Computed values

(011̄2) InF₃, top In atom (originally bonded to 6 F) carrying 1 THF, 1.17 nm² supercell
functional: r2SCAN+rVV10
atomic charge of In from Bader analysis: 2.22 e
combined Bader charge of the ligands: 0.12 e
outward displacement Δz of the indium atom: 0.07 Å
shortest bond distance from the In atom to the surface: 2.04 Å
number of remaining In–surface bonds: 5

fluorinated bixbyite In2O3(111), with 3.4 F per nm², top In atom (originally bonded to 3 O and 3 F) carrying 2 N2H4, 1.78 nm² cell
functional: r2SCAN+rVV10
remark: a state may be metastable
atomic charge of In from Bader analysis: 1.93 e
combined Bader charge of the ligands: 0.33 e
outward displacement Δz of the indium atom: 0.41 Å
shortest bond distance from the In atom to the surface: 2.13 Å
number of remaining In–surface bonds: 4